[r2SCAN] IrBiSe (P213): mh* (harmonic average over directions) = 0.358 mₑ
[PBEsol] GaZnNO (#29): mh* (harmonic average over directions) = 0.537 mₑ, median ħω of optical transitions = 7.204 eV
[r2SCAN] cesium copper hafnium telluride (Cs2Cu2HfTe4) (#21): mh* (harmonic average over directions) = 1.019 mₑ, median ħω of optical transitions = 4.623 eV
[HSE06] AlMg2NaSeS3 (#8), -1% biaxial strain in the (010) plane (remark: doubtful): mh* (harmonic average over directions) = 1.678 mₑ
[N12] sodium gallium hydride (Na2GaH5) (#123): mh* (harmonic average over directions) = 0.796 mₑ
[r2SCAN] strontium platinum oxide (SrPtO3) (#182): mh* (harmonic average over directions) = 2.214 mₑ
[HSE06] BN (P-6m2), +3% uniaxial strain along [1-100], other dimensions held (remark: doubtful): mh* (harmonic average over directions) = 1.225 mₑ
[WC] Zn3Be2S4Te (#160): mh* (harmonic average over directions) = 0.356 mₑ